Simulation summary

[ωB97M-V/C-PCM//B3LYP-D4] aqueous-phase scission of the silicon–oxygen bond in Si(OSiH3)F2-OSiH3 (a molecular model for SiO2) by the OH⁻ ion, explicit solvation by 2 further H2O, 1 mol dm⁻³ etchant, by an associative mechanism (remark: this method missed its lab check): activation free energy at 25 °C (largest rise from the reactants or any earlier minimum) = 60.3 kJ/mol, lg(k/s⁻¹) per bond from Eyring theory at 25 °C and c(etchant) = 1 mol/L = 2.2
[HSE06 (partly with r2SCAN force constants) + T-matrix and Boltzmann transport] zincite (zinc oxide), Ba_{Zn} center, neutral charge state, defect density 1×10²⁰ cm⁻³ (remark: the same calculation in r2SCAN missed its lab check; the longest shear waves are probably too slow): ⟨τ_ph-def⁻¹⟩ at 0.5 THz = 0.13 ns⁻¹, ⟨τ_ph-def⁻¹⟩ at 1 THz = 4.0 ns⁻¹
[r2SCAN+rVV10] polar orthorhombic (Pca21) HfO2 with Y on 3.12% of the cation sites and P on 3.12% of the cation sites, stress-free, one Hf30YPO64 SQS, homogeneous ferroelectric reversal along the tetragonal-mediated path (remark: not checked against measurements): energy of the switched state referenced to the as-built state, dopants staying on the same sites = 5.5 meV per formula unit, c-axis spontaneous polarization, half the polarization change on switching = 46.8 μC/cm²
[DD-PBE0 on HSE06 geometries] α-quartz silica, N_{O}-Hf_{Si} complex, charge +1, spin 1, about C1 symmetry, nucleus: Si with 3 O at 1.59 to 1.60 Å and 1 N at 1.81 Å, 1.81 Å from the atom with the most spin (remark: the isotropic part lacks core polarization): isotropic hyperfine constant a(²⁹Si) = 31.3 MHz, anisotropic part b of the silicon-29 hyperfine interaction (where A∥ = a + 2b) = -0.85 MHz
[HISS] zinc-blende gallium arsenide, Ag_{Ga} center, total magnetic moment 1 μB for q = -1 and 0 μB for q = -2 (remark: such values missed their lab check): reorganisation energy λ for q = -1, starting at the q = -2 equilibrium geometry = 0.13 eV, Huang–Rhys factor in charge state -1, starting from the geometry of charge state -2 = 8.2, accepting-mode phonon energy ħΩ for charge state -1, along the -1/-2 configuration coordinate = 14 meV, reorganisation energy λ for q = -2, starting at the q = -1 equilibrium geometry = 0.14 eV, Huang–Rhys factor in charge state -2, starting from the geometry of charge state -1 = 8.6, accepting-mode phonon energy ħΩ for charge state -2, along the -1/-2 configuration coordinate = 15 meV
[BEEF-vdW on rescaled rev-vdW-DF2 geometries] Pd substituting for one Al atom in the first atomic layer of Al-terminated γ-TiAl(110), Miller indices refer to the four-atom cell (remark: the same calculation in rev-vdW-DF2 missed its lab check on pure metals): Pd_Al defect formation energy with chemical potentials from solid Pd and solid Al = -0.56 eV, segregation energy E_seg with respect to the same type of site at a depth of 5.5 Å (negative if this site is favoured) = -0.36 eV
[RPBE] C at a Σ = 13 (431)[-111] symmetric tilt GB in body-centred cubic W, 1.02 nm² per solute atom (remark: only its sign in r2SCAN was checked against measurements): Rice-Wang strengthening energy per solute atom (positive = strengthening, negative = embrittling), solute in its most stable site on either fracture surface = -0.09 eV
[rev-vdW-DF2 on r2SCAN+rVV10 geometries] amorphous HfSiO4 network, reaction Si-O + NH3 → Si-NH2 + H-O of one molecule with one Si-O bond, attack on Si in one SiO4 unit, breaking a representative 1.59 Å bond to the O that bridges 1 Si and 1 Hf at 157° (remark: barely checked against measurements; a learned potential made the glass; probably about 0.2 eV too low, to judge by coupled cluster on molecules; the search is unsure in glasses with a metal; the attacked bond doesn't fully break; a higher saddle may lie on the way): relative TS energy ΔE_TS (w.r.t. the gas-phase reactant and guest-free glass) = 1.56 eV
[HSE06 on r2SCAN geometries] a-In-Ga-O (cation ratio In:Ga = 1:5), O atom (bonded to 1 In and 2 Ga; 3.78 Å from the defect) at interstitial H (charge +1; as a hydroxyl; nearest metals Ga at 2.5 Å, In at 2.6 Å, Ga at 2.6 Å, In at 2.6 Å and Ga at 2.7 Å) (remark: such values missed their lab check; a learned potential made the glass): ¹⁷O quadrupolar coupling constant C_Q = 6.05 MHz
[r2SCAN+rVV10] Si(110), with one H on each top Si atom, etch step (*Si)(*SiH)2SiF + HF(g) + H2O(g) → (*Si)(*SiH)SiF2 + *SiH2 + H2O(g) (HF breaking the Si-Si chain bond, with H2O as the proton's relay), 1.25 nm² cell (remark: this method missed its lab check on barriers; a lower path may exist): activation energy from the adsorbed state = 1.75 eV, ΔE‡ measured from the separated reactants = 0.91 eV, reverse barrier height measured from the adsorbed product state = 1.52 eV
[HSE06 on r2SCAN geometries] amorphous Ga-Zn oxide (Ga:Zn = 2:1), O atom (bonded to 2 Ga and 1 Zn; 3.08 Å from the defect) at an O vacancy (charge +2; the missing O was bonded to 2 Ga and 1 Zn; nearest metals Ga at 2.3 Å, Ga at 2.5 Å, Ga at 2.6 Å, Zn at 3.1 Å and Ga at 3.4 Å) (remark: such values missed their lab check; a learned potential made the glass): ¹⁷O quadrupolar coupling constant C_Q = -6.26 MHz
[PBEsol ΔSCF on r2SCAN geometries] monoclinic HfO2(010) between platinum(111) electrodes, Hf atom (bonded to 5 O at 1.99 to 2.25 Å, 1 F at 2.11 Å and 1 Pt at 3.20 Å; bonded to the added F; 3.0 Å into the monoclinic HfO2(010) from the electrode's outer plane) at F on O's site (2.4 Å into the monoclinic HfO2(010) from the electrode's outer plane) in a stack (remark: atoms' shifts narrowly missed their lab check; one small model of the interface; the oxide's binding energies are probably too high): shift in Hf 4f core-electron binding energy (CEBE) on going from HfF4 gas (vacuum-level zero) to the solid (Fermi-level zero) = -8.79 eV
[HSE] monoclinic ZrO2 in P21/c, Al on Zr's site next to N on O's site, charge -1, spin 1/2, on the O site with 3 Zr at a mean 2.09 Å, about C1 symmetry, nucleus: O with 3 Zr at 2.04 to 2.17 Å, 2.98 Å from the atom with the most spin (remark: this charge is never the stable one): ¹⁷O isotropic hyperfine coupling constant = -4.95 MHz, anisotropic part b of the ¹⁷O hyperfine interaction (A∥ = a_iso + 2b) = -3.50 MHz, ¹⁷O NQCC = -0.59 MHz, electric field gradient asymmetry parameter = 0.53, atomic spin population (Voronoi partitioning) = 0.021 electrons, s-projected spin magnetization within the atom's PAW sphere = 0.001 electrons
[r2SCAN on HSE06 geometries] cubic magnesium oxide in Fm-3m, No. 225, Na_{Mg}-B_{Mg} complex, charge +1, spin 1/2, about C1 symmetry, nucleus: Mg with 6 O at 2.02 to 2.15 Å, 2.02 Å from the atom with the most spin (remark: the isotropic part lacks core polarization): A_iso(²⁵Mg) = 3.03 MHz, ²⁵Mg axial hyperfine parameter b (A∥ = a + 2b) = -0.28 MHz
[r2SCAN with semicore states] amorphous form of In2O3, O atom (bonded to 4 In at 2.09 to 2.39 Å), undefected host, quenched structure no. 6 (remark: such values missed their lab check; a learned potential made the glass): ¹⁷O quadrupolar coupling constant C_Q = 2.58 MHz
[PBEsol on r2SCAN geometries] orthorhombic titanium disilicide in Cmcm, No. 63, Zn_{Ti} center, chemical potentials bounded by the elemental phases or spontaneous vacancy formation, competing compounds not considered (remark: not checked against measurements): solution energy of Zn under Ti-rich conditions, relative to bulk Zn = 4.16 eV, solution energy of Zn under Si-rich conditions, relative to bulk Zn = 2.14 eV
[RPBE] isolated Mn adatom on strained Cu(110) (in-plane ε_xx = ε_yy = −3%) (remark: the same calculation in r2SCAN+rVV10 missed its lab check on metal adatoms): adsorption energy referenced to the isolated gas-phase atom (negative if bound) = -2.454 eV
[HISS] vacancy on the Si site near the interface of the Hf0.5Zr0.5O2/SiO2 layers on Si(001), 4-fold Si-coordinated site in Si, 1.7 Å away from interface 1, where the upper Si(001) face meets SiO2 (remark: one site in one model; the defect moves or rebonds away from this site; includes a wider rearrangement of the stack; the same calculation in HSE06 missed its lab check): E(+2/0) − E_V, with E_V of Si = 0.09 eV
[optB88-vdW//rev-vdW-DF2] reaction Rh(EtCp)(CO)2* → Rh(CO)2* + (EtCp)* on Rh(111) precovered with 1.3 (EtCp) per nm², slab cell with a surface area of 1.57 nm² (remark: the same calculation in rev-vdW-DF2 missed its lab check on clean surfaces' barriers; only an estimate, as no saddle converged; the clean surface's value is doubtful): transition-state energy relative to that on the clean surface, both referenced to the gas phase = 0.63 eV
[r²SCAN] AlSb:Te (F-43m, N_Te = 2.7×10²⁰ cm⁻³, 1.56% of Sb sites), neutral dopants in a periodic supercell, undoped r2SCAN+rVV10 lattice parameters (remark: not checked against measurements): SOC-induced change in E_F − E_CBM (undoped host, rigid-band approximation, same electron concentration) = -0.001 eV
[r²SCAN] cubic La2O3 in Ia-3, interstitial Ag: d_NN(Ag–O) at q = +2 = 2.28 Å, d_NN(Ag–O) at q = +1 = 2.16 Å
[DD-r2SCAN] corundum (alumina), H_{i}-Ga_{Al} complex, total magnetic moment 1 μB for q = 0 and 0 μB for q = -1 (remark: one charge is never the lowest (negative U); such values missed their lab check): vertical luminescence energy for conduction-band electron capture, initial defect charge 0 = 1.98 eV, vertical photoionisation energy for electron release from charge state -1 = 6.81 eV, vertical optical emission energy, defect to valence band, charge -1 before capture = 3.34 eV, E_abs for hole photoemission to the valence band from q = 0 (vertical) = 8.17 eV
[r2SCAN+rVV10] amorphous InGaZnO4 network, reaction Ga-O + NH3 → Ga-NH2 + H-O of one molecule with one Ga-O bond, lowest value found among bonds of this type (remark: barely checked against measurements; a learned potential made the glass; probably about 0.2 eV too low, to judge by coupled cluster on molecules; the search is unsure in glasses with a metal): relative TS energy ΔE_TS (w.r.t. the gas-phase reactant and guest-free glass) = 0.17 eV
[r2SCAN+rVV10] one He atom on free-standing graphene with a divacancy whose 4 rim atoms each carry one H, at the penetration transition state: opening enlargement, mean lateral displacement of the nearest C atoms away from the guest = 0.05 Å, maximum atomic displacement in the sheet = 0.37 Å, E_def(sheet) = 0.62 eV, total magnetic moment = 0.00 μB